First-principles data

TaV4Ni in Cmmm | DFT-r2SCAN (remark: doubtful: the cell and its end members may not have kept one structure) | energy relative to the composition-weighted average of V₅Ni and Ta₅Ni in their Cmmm forms 15.24 meV/atom